quartz (SiO2) [P3221], Al_Si–Ga_Si, charge -1, spin 1/2, about C1 symmetry, nucleus: Si with 4 O at 1.58 to 1.62 Å, 3.4 Å from the atom with the most spin
functional: PBEsol on HSE06 geometries
Voronoi atomic spin population ρ: 0.000 electrons